Calculated properties

Crystal; Case; Method; Remark; log10 of the forward pre-exponential factor (in s⁻¹) at 250 °C; log10 of the forward rate constant in s⁻¹ at 250 °C
TiN(100) (clean surface); "reaction C2H3O2* → C2H3O* + O* at a full inhibitor layer of acetic acid (bound by AcOH → C2H3O2* + ½ H2; 5.6 per nm²), 1.78 nm² cell"; transition-state theory on r²SCAN+rVV10; this method missed its lab check on layers' densities and losses; 13.3; -7.9
amorphous HfO2 with 6.7 OH per nm²; "reaction C3H7Cl2Si* + H* → C3H8 + Cl2Si* at a full inhibitor layer of trichloro(propyl)silane (bound by Si(nPr)Cl3 + H* → SiC3H7Cl2* + HCl; 2.5 per nm²), 1.19 nm² cell"; transition-state theory on r²SCAN+rVV10; "this method missed its lab check on layers' densities and losses; a lower path may exist; one patch of a glass that a learned potential made; with estimated vibrations"; 12.6; -10.0
a-Al₂O₃ (7.2 OH/nm²); "reaction C4H11Si* + H* → C4H10 + H2Si* at a full inhibitor layer of butylsilane (bound by SiH3(nBu) + H* → SiC4H11* + H2; 2.7 per nm²), 1.11 nm² cell"; transition-state theory on r²SCAN+rVV10; "this method missed its lab check on layers' densities and losses; one patch of a glass that a learned potential made; the slab has a lower form; with estimated vibrations"; 13.0; -3.3
bare W(110); "reaction C2H5O* → C2H4O + H* at a full inhibitor layer of ethanol (bound by EtOH → C2H5O* + ½ H2; 6.7 per nm²), 1.48 nm² cell"; transition-state theory on r²SCAN+rVV10; "this method missed its lab check on layers' densities and losses; with estimated vibrations"; 12.9; 7.2